DFT results

Within PBE+D3(BJ), a nanosheet of ordered Hf0.5Zr0.5Se2 (space group C2/m, no. 12) (N = 2 layers) is found to have a mean distance to the nearest neighbour of 2.673 Å, a height between the outermost atoms of 9.266 Å and a mean spacing of the layers of 6.079 Å.